Computed values

ditungsten trinitride in Cm, #8; r2SCAN; area of the smallest interface cell matching the AlN(0001) substrate to within 2%: 125 Å²; in-plane strain for the best simple epitaxial match to (0001)-oriented AlN: 8.5 %
Ti4N in Cmmm, #65; r2SCAN; area of the smallest interface cell matching the AlN(0001) substrate to within 2%: 226 Å²; in-plane strain for the best simple epitaxial match to (0001)-oriented AlN: 3.0 %